DFT results

## MgHf4TiNi6 (Imm2), biaxially strained by -0.5% in the (001) plane
DFT-r2SCAN results
calculated E_g: 0.00 eV

## BaScGeF (P4/nmm)
SCAN results
remark: doubtful
hole effective mass m_h* harmonically averaged over directions: 4.441 mₑ

## Fe4Pd3Ni (I4/mmm), -1.6% biaxial strain in the (001) plane
DFT-PBEsol results
out-of-plane strain normal to (001): 1.685 %

## Pb4Cu4TeSSe4 (P-1)
DFT-r2SCAN results
density: 7.759 g/cm³
average nearest-neighbor distance: 2.580 Å
unit-cell edge length a: 6.621 Å
b lattice parameter: 7.403 Å
unit-cell parameter c: 8.158 Å
average Pb-site bond length (first coordination sphere): 3.319 Å

## ordered Sn0.5Si2.5N4 (Pm)
DFT (LDA) results
remark: doubtful: it includes the strain energy of another functional's geometry
heat of formation: -1.17 eV/atom

## Mg2Zn2Se3Te (P3m1)
PET-OMat-S (machine-learned potential) results
elastic tensor component C44: 15.40 GPa
ν_VRH: 0.322
longitudinal sound speed in the polycrystalline material: 4.061 km/s
S-wave velocity of the polycrystalline material: 2.079 km/s
θ_D from elastic constants: 231.4 K

## TiTaMo5 (Fmm2)
DFT (LDA) results
density of states within about 0.2 eV of the Fermi energy: 0.806 states/eV per atom

## Ni2FeTaO6 (R3)
PBEsol+SOC results
max. atomic spin moment m_s: 3.845 μ_B
largest absolute orbital contribution to an atom's magnetic moment: 0.147 μ_B

## Ni2Ag2In5Bi (P3m1), biaxially strained by +3% in the (0001) plane
DFT-r2SCAN results
volume per atom: 21.6 Å³/atom

## C10H6B2F4N4 (C2/m), pressure: 4 GPa
DFT (LDA) results
remark: doubtful
hole effective mass m_h* harmonically averaged over directions: 3.889 mₑ

## A15 Nb3Sb
DFT-r2SCAN results
unit-cell edge length a: 5.279 Å
density: 9.040 g/cm³
average nearest-neighbor distance: 2.717 Å
expt.: a = 5.263 Å (β-W), density = 9.126 g/cm³ (β-W)

## Ti2V3N5 (P-6m2)
DFT-PBEsol results
density of states within about 0.2 eV of the Fermi energy: 0.545 states/eV per atom
DOS spin polarization near E_F: -2.39 %
max. atomic spin moment m_s: 0.061 μ_B

## Ca2LuPt7P3 (I-4m2)
optB86b-vdW results
remark: doubtful: it includes the strain energy of another functional's geometry
heat of formation: -1.06 eV/atom

## LaZr2Ge (Cmcm)
DFT-HSE06 results
density of states within about 0.2 eV of the Fermi energy: 0.792 states/eV per atom

## α-oxygen (O), +2% uniaxial strain parallel to [010]
r2SCAN+D3(BJ) results
max. atomic spin moment m_s: 0.659 μ_B
strain energy: 0.161 meV per atom
applied uniaxial stress (σ > 0 for tension): 0.103 GPa

## HfAgCuAl (F-43m)
MS1 results
heat of formation: -0.26 eV/atom